DFT results

hexagonal Ba₃MnTi₂O₉ (P6₃mc); r2SCAN+U; B/G ratio: 1.60; longitudinal acoustic velocity: 6.36 km/s; vt: 3.72 km/s; average acoustic velocity: 4.12 km/s; Debye temperature (ΘD): 521 K; amorphous limit of the lattice thermal conductivity: 1.4 W m⁻¹ K⁻¹
Mn₆Ni₁₆Si₇ G-phase; r2SCAN (remark: metallic, and in good metals electrons carry most of the heat); B/G ratio: 1.93; longitudinal acoustic velocity: 6.49 km/s; vt: 3.59 km/s; average acoustic velocity: 4.00 km/s; Debye temperature (ΘD): 526 K; amorphous limit of the lattice thermal conductivity: 1.5 W m⁻¹ K⁻¹
monoclinic C₁₄H₁₁NO₃ (P2₁); r2SCAN+rVV10; B/G ratio: 2.15; longitudinal acoustic velocity: 3.27 km/s; vt: 1.75 km/s; average acoustic velocity: 1.96 km/s; Debye temperature (ΘD): 271 K; amorphous limit of the lattice thermal conductivity: 0.82 W m⁻¹ K⁻¹
monoclinic AgAsS₂ (C2/c); r2SCAN; B/G ratio: 3.43; longitudinal acoustic velocity: 3.54 km/s; vt: 1.62 km/s; average acoustic velocity: 1.83 km/s; Debye temperature (ΘD): 199 K; amorphous limit of the lattice thermal conductivity: 0.50 W m⁻¹ K⁻¹
monoclinic FeVCl₆ (C2/c); r2SCAN+U+rVV10; B/G ratio: 1.74; longitudinal acoustic velocity: 3.45 km/s; vt: 1.97 km/s; average acoustic velocity: 2.19 km/s; Debye temperature (ΘD): 229 K; amorphous limit of the lattice thermal conductivity: 0.51 W m⁻¹ K⁻¹
tetragonal Cu₂ZnHfS₄ (I-42m); r2SCAN; B/G ratio: 3.77; longitudinal acoustic velocity: 4.55 km/s; vt: 2.01 km/s; average acoustic velocity: 2.27 km/s; Debye temperature (ΘD): 251 K; amorphous limit of the lattice thermal conductivity: 0.65 W m⁻¹ K⁻¹
orthorhombic ScCu₂Au (Pmmn); r2SCAN (remark: metallic, and in good metals electrons carry most of the heat); B/G ratio: 3.96; longitudinal acoustic velocity: 4.10 km/s; vt: 1.78 km/s; average acoustic velocity: 2.01 km/s; Debye temperature (ΘD): 242 K; amorphous limit of the lattice thermal conductivity: 0.69 W m⁻¹ K⁻¹
Sc3Pt2Au (P4/mmm); r2SCAN (remark: metallic, and in good metals electrons carry most of the heat); B/G ratio: 3.17; longitudinal acoustic velocity: 4.23 km/s; vt: 1.99 km/s; average acoustic velocity: 2.24 km/s; Debye temperature (ΘD): 254 K; amorphous limit of the lattice thermal conductivity: 0.66 W m⁻¹ K⁻¹
monoclinic GeSi₂S₆ (C2/c); r2SCAN; B/G ratio: 1.40; longitudinal acoustic velocity: 4.63 km/s; vt: 2.80 km/s; average acoustic velocity: 3.10 km/s; Debye temperature (ΘD): 325 K; amorphous limit of the lattice thermal conductivity: 0.71 W m⁻¹ K⁻¹
orthorhombic CrWO₄ (Cmmm); r2SCAN+U; B/G ratio: 1.98; longitudinal acoustic velocity: 7.27 km/s; vt: 3.99 km/s; average acoustic velocity: 4.45 km/s; Debye temperature (ΘD): 602 K; amorphous limit of the lattice thermal conductivity: 1.7 W m⁻¹ K⁻¹
tetragonal SrRuGe (P4/nmm); r2SCAN+rVV10 (remark: metallic, and in good metals electrons carry most of the heat); B/G ratio: 1.47; longitudinal acoustic velocity: 3.98 km/s; vt: 2.38 km/s; average acoustic velocity: 2.63 km/s; Debye temperature (ΘD): 276 K; amorphous limit of the lattice thermal conductivity: 0.60 W m⁻¹ K⁻¹
Bi6FeNb3O18 (P1); r2SCAN+U; B/G ratio: 1.48; longitudinal acoustic velocity: 4.12 km/s; vt: 2.46 km/s; average acoustic velocity: 2.72 km/s; Debye temperature (ΘD): 339 K; amorphous limit of the lattice thermal conductivity: 0.88 W m⁻¹ K⁻¹
monoclinic Ba₂Ca₃Bi₄ (P2₁/c); r2SCAN+rVV10; B/G ratio: 1.50; longitudinal acoustic velocity: 3.13 km/s; vt: 1.86 km/s; average acoustic velocity: 2.06 km/s; Debye temperature (ΘD): 186 K; amorphous limit of the lattice thermal conductivity: 0.35 W m⁻¹ K⁻¹
Li16Nb2ON8 (R-3); r2SCAN; B/G ratio: 1.29; longitudinal acoustic velocity: 8.02 km/s; vt: 4.95 km/s; average acoustic velocity: 5.46 km/s; Debye temperature (ΘD): 767 K; amorphous limit of the lattice thermal conductivity: 2.2 W m⁻¹ K⁻¹
orthorhombic La₂Ru₅Si₄ (Fmmm); r2SCAN (remark: metallic, and in good metals electrons carry most of the heat); B/G ratio: 1.85; longitudinal acoustic velocity: 5.93 km/s; vt: 3.32 km/s; average acoustic velocity: 3.70 km/s; Debye temperature (ΘD): 423 K; amorphous limit of the lattice thermal conductivity: 1.0 W m⁻¹ K⁻¹
tetragonal TmBi₂O₄I (P4/mmm); r2SCAN; B/G ratio: 1.74; longitudinal acoustic velocity: 3.87 km/s; vt: 2.21 km/s; average acoustic velocity: 2.46 km/s; Debye temperature (ΘD): 278 K; amorphous limit of the lattice thermal conductivity: 0.67 W m⁻¹ K⁻¹